Simulation summary

r²SCAN gives rhombohedral CMgSc2 [R-3m, No. 166] an electrons per atom (filled shells, Sc 3d) of 1.8, a band centre from the Fermi level (filled shells, Sc 3d) of -1.88 eV, an electrons per atom (filled shells, C 2p) of 3.5 and a band centre from the Fermi level (filled shells, C 2p) of -2.26 eV.

r²SCAN gives rhombohedral H6Rh3Y [R32, No. 155] a field gradient Vzz (Y) of 0.50 ×10²¹ V/m² and a field gradient's asymmetry (Y) of 0.00.

r2SCAN+U gives Rb2La2PuO6 [C2/m] an energy above hull of 49 meV/atom and a density of 5.70 g/cm³.

r2SCAN+rVV10 predicts that orthorhombic CsCuSe4 [P212121, No. 19] has a computed least direct gap slope with log volume of 0.47 eV and a hydrostatic bulk modulus of 17.5 GPa.